Simulation summary

formula	space group	method	density of states at the Fermi level [per eV per atom]
Mn<sub>5</sub>KCl<sub>12</sub>	P2<sub>1</sub>/m, No. 11	r²SCAN+U+rVV10	0.099